First-principles data

r2SCAN meta-GGA predicts that Sc2InAl3Cd3O12 (Cm, monoclinic) (lattice parameters set to Sc2InAl3Mg3O12 values) has a mean electron mass of 0.47 m_e. DFT-LDA predicts that lutetium tantalate (LuTaO4) (P-4m2, tetragonal) (remark: doubtful) has a mean electron mass of 0.62 m_e. rev-vdW-DF2 gives Sn3Pb5Se7Te (Pm, monoclinic) (remark: doubtful: the gap is so narrow that the bands may be inverted) a mean electron mass of 0.17 m_e. DFT (PBE) gives magnesium cobaltite (MgCo2O4) (Pmmn, orthorhombic) (-3.6% isotropic strain within the (100) plane) a mean electron mass of 1.13 m_e. PBE+D4 gives monoclinic NaOH (P21/m) (-2% biaxial strain in the (001) plane) a mean electron mass of 0.48 m_e. r2SCAN meta-GGA predicts that Nb2O5 (Pmmn) has a mean electron mass of 0.66 m_e. Measurements on Nb2O5 (phase not stated) find an electron mass of 3 m_e (density-of-states). GFN1-xTB (tight binding) predicts that Si5GeN8 (Pm, monoclinic) (+2.4% [010] uniaxial strain, lateral dimensions fixed) has a mean electron mass of 0.88 m_e. optB86b-vdW gives Li6PAs (P-6m2, hexagonal) (under biaxial strain of +4.5% in the (10-10) plane, other dimensions fixed) a mean electron mass of 0.31 m_e. PBE+D3(BJ) predicts that In3GaSe4 (P3m1, trigonal) has a mean electron mass of 0.07 m_e. DFT (PBEsol) gives Y2ScInN4 (R3m, rhombohedral) a mean electron mass of 0.36 m_e. DFT (PBE) gives titanium orthosilicate (TiSiO4) (I4_1md, tetragonal) (lattice parameters set to GeSiO4 values) a mean electron mass of 1.86 m_e. DFT (PBE) predicts that a two-dimensional structure of germanium selenide (GeSe) (in-plane uniaxial ε = -0.8%, ⊥ shortest lattice translation) has a mean electron mass of 0.32 m_e. DFT (PBE) predicts that wurtzite gallium nitride (P6_3mc, hexagonal) ([11-20] axis strained uniaxially by -1%) has a mean electron mass of 0.16 m_e. Measurements on unstrained GaN (wurtzite, P63mc) find an electron mass of 0.2 m_e (300 K). WC predicts that HgZn3Se2Te2 (Pmm2, orthorhombic) ([100] axis strained uniaxially by +0.5%) (remark: doubtful: the gap is so narrow that the bands may be inverted) has a mean electron mass of 0.04 m_e. r2SCAN meta-GGA predicts that CTiO4 (F-43m) has a mean electron mass of 2.63 m_e. GLLB-SC predicts that K2SeBr6 (Fm-3m) (+2% uniaxial strain along [111]) (remark: doubtful) has a mean electron mass of 0.42 m_e. PBE+D3(BJ) gives CdBiO2Cl (P2_1/m, monoclinic) a mean electron mass of 0.67 m_e. PBE+D3(BJ) gives Sn3S4Se2 (Cm, monoclinic) (remark: doubtful) a mean electron mass of 0.33 m_e. DFT-LDA predicts that Cd2BiAsS6 (P-31c) (remark: doubtful: the gap is so narrow that the bands may be inverted) has a mean electron mass of 0.75 m_e. DFT (PBE) gives RbCdGeAs2 (P-1, triclinic) a mean electron mass of 0.34 m_e. DFT (PBEsol) gives YInN2 (R-3m) a mean electron mass of 0.16 m_e. WC predicts that Cs2PbCdCl6 (P4/mmm) (+1% biaxial strain in the (001) plane) has a mean electron mass of 0.36 m_e. r2SCAN meta-GGA predicts that NaMn2InTe4 (I-42m, tetragonal) ([110] axis strained uniaxially by +4.5%) has a mean electron mass of 0.73 m_e. DFT (PBE) predicts that cubic spinel zinc indate has a mean electron mass of 0.17 m_e. r2SCAN+rVV10 predicts that LaLuO3 (P3m1) (remark: doubtful) has a mean electron mass of 1.22 m_e. PBE+D3(BJ) predicts that InGa3S4 (P3m1, trigonal) has a mean electron mass of 0.18 m_e. TPSS gives scandium aluminate (ScAlO3) (R3m, rhombohedral) a mean electron mass of 2.33 m_e. rev-vdW-DF2 gives Ge4SSe3 (Pm, monoclinic) ([010] axis strained uniaxially by +1%) a mean electron mass of 0.25 m_e. r2SCAN+D4 gives BiSbS3 (C2, monoclinic) (+3% isotropic strain within the (001) plane) (remark: doubtful: the k-points may have missed a band edge, or a crossing of bands) a mean electron mass of 0.66 m_e. DFT (PBE) predicts that GaAlN2 (P3m1) (+0.75% uniaxial strain along [0001]) has a mean electron mass of 0.23 m_e. r2SCAN+D3(BJ) gives demicheleite-(Br) (bismuth sulfobromide) (+3.6% [010] uniaxial strain, lateral dimensions fixed) a mean electron mass of 0.45 m_e. PBEsol+U gives PZT 50/50 (Pb2ZrTiO6) (P4/mmm, tetragonal) (remark: doubtful) a mean electron mass of 0.85 m_e.